formula	space group	case	method	remark	result
cubic Y2O3	Ia-3	germanium–nitrogen complex (GeY–NO), charge -2, on the Y site with 6 O at 2.28 Å, atom: Y with 5 O at 2.18 to 2.38 Å and 1 N at 2.36 Å, 2.4 Å from the defect	HSE06 ΔSCF on r2SCAN geometries	such values missed their lab check, which had only other elements	Y 3d core-level shift relative to the same site in the perfect crystal -0.96 eV; Y 3d XPS chemical shift vs. the mean of all yttrium sites in the defect-free crystal -0.98 eV
ordered Hf0.5Zr0.5O2	Pc	yttrium–yttrium complex (YZr–YZr), polar orthorhombic phase, Hf and Zr in alternate (001) planes, charge 0, atom: Y with 8 O at 2.16 to 3.05 Å, part of the defect	HSE06 ΔSCF on r2SCAN geometries	such values missed their lab check, which had only other elements	ΔE_B(Y 3d) relative to Y_Hf (q = -1) 0.12 eV
α-Al2O3	-	yttrium–yttrium complex (YAl–YAl), charge 0, atom: Y with 7 O at 2.06 to 3.04 Å, part of the defect	r2SCAN ΔSCF	such values missed their lab check, which had only other elements	ΔE_B(Y 3d) relative to Y_Al (q = 0) -0.03 eV; initial-state component of the Y 3d XPS chemical shift, referenced to yttrium substituting for aluminum in the 0 charge state -0.01 eV; core-hole screening contribution to the Y 3d binding-energy shift with respect to substitutional Y_Al with charge 0 -0.02 eV
m-ZrO2	-	aluminum–yttrium complex (AlZr–YZr), charge -2, atom: Y with 7 O at 2.17 to 2.43 Å, part of the defect	r2SCAN ΔSCF	such values missed their lab check, which had only other elements	ΔE_B(Y 3d) relative to Y_Zr (q = -1) 0.09 eV; initial-state component of the Y 3d XPS chemical shift, referenced to yttrium substituting for zirconium in the -1 charge state 0.10 eV; core-hole screening contribution to the Y 3d binding-energy shift with respect to substitutional Y_Zr with charge -1 -0.01 eV